RPBE//rev-vdW-DF2 predicts that scission of surface-bound Rh(C₂H₅)Cl₂ into surface-bound RhCl₂ and C₂H₅ on Rh(111) has an activation barrier from the adsorbed reactant of 0.75 eV. rev-vdW-DF2 predicts that H elimination from cyclo[CH₂CH₂CH₂CH₂CH₂]* to give cyclo[CH₂CH₂CH₂CH₂CH]* + H* on the Si-terminated (112) face of tetragonal MoSi₂ (remark: this method missed its lab check) has an activation barrier from the adsorbed reactant of 1.26 eV and an energy of the transition state relative to the gas-phase reactant of 0.82 eV. rev-vdW-DF2 gives the splitting of adsorbed H₂ into 2 adsorbed hydrogen atoms on the ruthenium (10-15) surface carrying 2.4 cyclopentadienyl groups per square nanometer (1.69 nm² cell) (remark: this method missed its lab check on clean surfaces' barriers; the search may have missed a lower arrangement of the layer) an activation barrier from the adsorbed reactant of 0.01 eV, a reverse activation barrier from the separately adsorbed products of 0.66 eV and an energy of the transition state relative to the gas-phase reactant of -0.53 eV. RPBE//rev-vdW-DF2 gives the dissociation of adsorbed CH₃CH₂CH₂ into adsorbed CH₃CHCH₂ and adsorbed H on the Ru/Si-terminated (110) surface of CsCl-type RuSi an activation barrier from the adsorbed reactant of 0.83 eV. rev-vdW-DF2 gives the decomposition of surface-bound O₃ to surface-bound O₂ and oxygen adatom on Cu(111) (remark: this method missed its lab check; it probably has a faster way to split) an activation barrier from the adsorbed reactant of 0.03 eV and an energy of the transition state relative to the gas-phase reactant of -2.40 eV. optB88-vdW//rev-vdW-DF2 gives the reaction SiCl2* → SiCl* + Cl* on Mo(110) (remark: the same calculation in rev-vdW-DF2 missed its lab check; further bonds break past the saddle) an activation barrier from the adsorbed reactant of 0.00 eV and an energy of the transition state relative to the gas-phase reactant of -2.98 eV. RPBE//rev-vdW-DF2 predicts that the reaction CCCCC* → CCC* + C2* on Si-terminated PtSi(011) (axes b < a < c) (remark: a much lower path may exist) has an activation barrier from the adsorbed reactant of 2.99 eV. RPBE//rev-vdW-DF2 gives the dissociation of adsorbed CH₂OH into adsorbed CH₂ and OH on Ni/Si-terminated NiSi(010) (lattice parameters b < a < c) an activation barrier from the adsorbed reactant of 0.44 eV. rev-vdW-DF2 gives MoO(NH)(OH)Cl* → MoO(OH)Cl* + NH* on the Mo/N-terminated β-Mo₂N(001) surface (remark: this method missed its lab check) an activation barrier from the adsorbed reactant of 1.43 eV. r2SCAN+rVV10//rev-vdW-DF2 predicts that SiFN(CH₃)₂(ads) → N(CH₃)₂(ads) + SiF(ads) on Mo₃Si(110) with Si termination (remark: the same calculation in rev-vdW-DF2 missed its lab check) has an activation barrier from the adsorbed reactant of 0.74 eV. rev-vdW-DF2 predicts that dissociation of adsorbed SiFI₃ into SiFI₂* and I* on Si-terminated NbSi₂(10-12) (remark: this method missed its lab check) has an activation barrier from the adsorbed reactant of 0.16 eV and an energy of the transition state relative to the gas-phase reactant of -0.60 eV. optB88-vdW//rev-vdW-DF2 gives the decomposition of surface-bound CH₃CH₂CHCH₂ to surface-bound CH₃CHCHCH₂ and hydrogen adatom on Ir(211) (remark: the same calculation in rev-vdW-DF2 missed its lab check) an activation barrier from the adsorbed reactant of 0.21 eV and an energy of the transition state relative to the gas-phase reactant of -1.88 eV. optB88-vdW//rev-vdW-DF2 gives the reaction Al(CH3)2Cl2* → Al(CH3)Cl2* + CH3* on Al/Ni-terminated NiAl(110) (remark: the same calculation in rev-vdW-DF2 missed its lab check; an earlier saddle may be higher; only an estimate, as no saddle converged) an activation barrier from the adsorbed reactant of 1.02 eV. optB88-vdW//rev-vdW-DF2 predicts that the reaction Ti(HI)N* → TiN* + HI* on N/Ti-terminated TiN(100) (remark: the same calculation in rev-vdW-DF2 missed its lab check; the top lies below the separated reactants or products) has an activation barrier from the adsorbed reactant of 0.33 eV. rev-vdW-DF2 gives dissociation of adsorbed SiHF into SiH* and F* on Si-terminated NiSi₂(111) (remark: this method missed its lab check) an activation barrier from the adsorbed reactant of 0.65 eV. rev-vdW-DF2 predicts that the reaction SiBrI3* → SiBrI2* + I* on Si-terminated TiSi(210) (axes b < c < a) (remark: this method missed its lab check; an adsorbate has partly split; it probably has a faster way to split; further bonds break past the saddle) has an activation barrier from the adsorbed reactant of 0.14 eV. optB88-vdW//rev-vdW-DF2 predicts that the reaction Hf(NH)Br2* → Hf(NH)Br* + Br* on Hf/N-terminated HfN(100) (remark: the same calculation in rev-vdW-DF2 missed its lab check; the program warned about an electronic state) has an activation barrier from the adsorbed reactant of 0.34 eV. RPBE//rev-vdW-DF2 predicts that the reaction AlH2Br* → AlH2* + Br* on Al-terminated Al3Ta(110) has an activation barrier from the adsorbed reactant of 0.58 eV and an energy of the transition state relative to the gas-phase reactant of -1.09 eV. RPBE//rev-vdW-DF2 predicts that CH₃CHCH₂* → CH₃CHCH* + H* on Al/Co-terminated CoAl(110) has an activation barrier from the adsorbed reactant of 0.30 eV and an energy of the transition state relative to the gas-phase reactant of -0.14 eV. RPBE//rev-vdW-DF2 predicts that the decomposition of surface-bound SiH₃N(CH₃)₂ to surface-bound SiH₂N(CH₃)₂ and hydrogen adatom on W(110) (remark: it probably has a faster way to split) has an activation barrier from the adsorbed reactant of 0.09 eV and an energy of the transition state relative to the gas-phase reactant of -1.96 eV. rev-vdW-DF2 gives the reaction Cu(iPr-amd)* → Cu* + iPr-amd* on Al-terminated θ-CuAl2(001) (iPr-amd: N,N'-diisopropylacetamidinate) (remark: this method missed its lab check; the saddle has no imaginary mode on a rigid slab) an activation barrier from the adsorbed reactant of 0.62 eV and an energy of the transition state relative to the gas-phase reactant of -3.70 eV. rev-vdW-DF2 predicts that Al(CH₃)₂F* → Al(CH₃)₂* + F* on Al/Rh-terminated RhAl(110) (remark: this method missed its lab check) has an activation barrier from the adsorbed reactant of 0.88 eV and an energy of the transition state relative to the gas-phase reactant of -0.83 eV. optB88-vdW//rev-vdW-DF2 gives the reaction CH3CH2CH3* → CH3CH2CH2* + H* on Al/Sc-terminated Al3Sc(111) (remark: the same calculation in rev-vdW-DF2 missed its lab check) an activation barrier from the adsorbed reactant of 1.38 eV and an energy of the transition state relative to the gas-phase reactant of 0.94 eV. optB88-vdW//rev-vdW-DF2 predicts that SiH₂Cl₂* → SiHCl₂* + H* on Co-precovered Co/Si-terminated CoSi(100) (20.5 Co/nm²) (1.17 nm² cell) (remark: the same calculation in rev-vdW-DF2 missed its lab check on clean surfaces' barriers; it may split as it lands; the saddle is mainly another motion than the bond's breaking; further bonds break past the saddle) has an activation barrier from the adsorbed reactant of 0.07 eV. r2SCAN+rVV10//rev-vdW-DF2 gives SiClF* → SiCl* + F* on Si/Ti-terminated Ti₅Si₃(0001) (remark: the same calculation in rev-vdW-DF2 missed its lab check; run without spin, with rev-vdW-DF2's change with spin added; the program warned about an electronic state; the barrier may be too low, as DFT didn't follow the whole path) an activation barrier from the adsorbed reactant of 0.45 eV. RPBE//rev-vdW-DF2 predicts that WOI₄_ads → WI₄_ads + O_ads on silicon-terminated tetragonal WSi₂(112) (remark: the surface itself rearranges; only an estimate, as no saddle converged) has an activation barrier from the adsorbed reactant of 1.11 eV and an energy of the transition state relative to the gas-phase reactant of -0.77 eV. optB88-vdW//rev-vdW-DF2 gives surface decomposition of SiH₃Br* to SiH₂Br* + H* on the Si termination of TiSi₂(111) in the C54 phase (remark: the same calculation in rev-vdW-DF2 missed its lab check; a pose with a barely broken bond is lower; the saddle is mainly another motion than the bond's breaking) an activation barrier from the adsorbed reactant of 0.22 eV.